Simulation summary

Q: What does PBEsol on HSE06 geometries give for Pb on Hf's site in monoclinic HfO2 [P21/c] (charge -1, spin 1/2, about C1 symmetry, nucleus: O with 2 Hf at 1.99 to 2.08 Å and 1 Pb at 2.18 Å, 2.18 Å from the atom with the most spin) (remark: this charge is never the stable one)?
A: The ¹⁷O A_iso is -52.4 MHz, the anisotropic part b of the ¹⁷O hyperfine interaction (A∥ = a_iso + 2b) is -14.0 MHz, the nuclear quadrupole coupling constant of ¹⁷O is -2.52 MHz and the Voronoi atomic spin population ρ is 0.091 electrons.